DFT results

Cr0.5Bi1.5Te3 (R-3m), random-alloy phase by r2SCAN+rVV10 → mean atomic volume 32.9 Å3/atom
antimonselite (antimony selenide), Se-on-Sb antisite defect (Se_Sb), 4c position, (x, y, z) = (0.03, 0.25, 0.17) by r2SCAN+rVV10 with HSE06 band edges (remark: further charges may be stable) → no-phonon line energy for electron trapping by the defect in charge state +1 0.86 eV, lattice relaxation energy for electron capture by the +1 charge state 0.70 eV, ⟨ħω⟩ (e⁻ capture, initial q = +1) 11 meV, lower bound to the Huang-Rhys S factor for electron capture at a centre in charge state +1 61.9, classical energy barrier to non-radiative electron capture by the defect in charge state +1 0.01 eV
Ca3WO6 (tricalcium tungstate) (R-3), W vacancy (V_W), 3a (0, 0, 0) by r2SCAN with HSE06 band edges (remark: further charges may be stable) → number of unpaired spins in charge state -4 0.00
HgBeSe2 (I-42d), (101) face, terminated by half a layer of Se over Hg, from the bulk band edges by hybrid DFT (HSE06) → electron affinity 4.68 eV
B2 PdCu (Pm-3m), neutral Cu vacancy (V_Cu), Cu-rich growth conditions by DFT (r2SCAN) → ΔE_f 1.42 eV
Cu2ZnSiSe4 (Pmn21), Mg on Cu's site, in the growth that favours it most by r2SCAN with HSE06 band edges → defect formation energy of the +1 charge state for E_F at the valence band edge 0.14 eV, defect formation energy of the 0 charge state for E_F at the valence band edge 1.80 eV
BaAs2O6 (C2/c), W-on-As substitution (W_As), Wyckoff 4e, x = 0, y = 0.69, z = 0.25 by hybrid DFT (HSE06) → (1+/1-) defect level above the top of the valence band 3.26 eV, (1+/1-) defect level below the bottom of the conduction band 1.74 eV
ZnTe, Cl migration by the vacancy mechanism, zinc-blende, on Te's site, paired with a vacancy of Te, charge +3 by RPA+ on HSE06's orbitals (remark: The guest and the vacancy have formal charges of one sign, so they may repel, and be kept together only by the definition; The lowest form's or the saddle's largest moves, in the smaller cell and then in HSE06, add up to over 0.8 Å, so HSE06's value is less sure; this method missed its lab check) → energy barrier for migration in three dimensions 1.36 eV
NaErO2 (C2/c), O vacancy (V_O), at (0.21, 0.44, 0.21), Wyckoff 8f, defect E_form minimized over allowed chemical potentials by r2SCAN with HSE06 band edges → defect formation energy of the +2 charge state for E_F at the valence band edge -4.77 eV, defect formation energy of the +1 charge state for E_F at the valence band edge -2.09 eV, defect formation energy of the 0 charge state for E_F at the valence band edge 2.06 eV, defect formation energy of the -1 charge state for E_F at the valence band edge 7.95 eV, defect formation energy of the -2 charge state for E_F at the valence band edge 14.27 eV
Ge2TeSe (Pm), (010) face, terminated by half a layer of GeSe over GeTe by r2SCAN+rVV10 → surface formation energy 0.41 J/m^2
wurtzite beryllium oxide, B–vacancy complex (B_Be–V_Be) by PBE0 → E_b for B_Be[1+] + V_Be[1+] → (B_Be–V_Be)[2+] (energy released on pairing) -0.27 eV, E_b for B_Be[1+] + V_Be[0] → (B_Be–V_Be)[1+] (energy released on pairing) 0.54 eV, E_b for B_Be[1+] + V_Be[1-] → (B_Be–V_Be)[0] (energy released on pairing) 1.12 eV, E_b for B_Be[1+] + V_Be[2-] → (B_Be–V_Be)[1-] (energy released on pairing) 1.64 eV, E_b for B_Be[1-] + V_Be[2-] → (B_Be–V_Be)[3-] (energy released on pairing) -0.20 eV
SrLaCuSe3 (Cmcm), (001) face, terminated by half a layer of SrCuSe over Se, from the bulk band edges by r2SCAN+rVV10 → electron affinity 3.68 eV